Computed values

Ni2Nb3 (space group I4/mmm) | DFT (PBEsol) | resistivity ρ at 300 K 25.2 μΩ·cm
NiPtMoW (space group Pmmm) | DFT (r2SCAN) | resistivity ρ at 300 K 21.9 μΩ·cm